Calculated properties

We ran PBEsol on Te2 Zr1(0 1 0) (C2/m) (11.6 Å film) and found that its γ_surf is 0.91 J/m². We ran SCAN+rVV10 on In1 Mg3 Zn1(1 1 0) (C2/m) (8.1 Å film) (remark: doubtful: it includes the strain energy of another functional's geometry) and found that its γ_surf is 0.90 J/m².